BeHgCdS3 (Imm2) by DFT-r2SCAN => density 5.412 g/cc, avg. NN distance rNN 2.356 Å, cell length a 3.827 Å, unit-cell parameter b 3.841 Å, c lattice constant 17.46 Å, mean distance between the sulfur site and the 4 closest atoms 2.417 Å